Crystal, Symmetry, Method, Result
BIn2Pd6, #189, r2SCAN, calculated E_gap 0.00 eV
C4PdRb2, #164, r2SCAN+rVV10, shear modulus μ 14 GPa; Young's modulus 36 GPa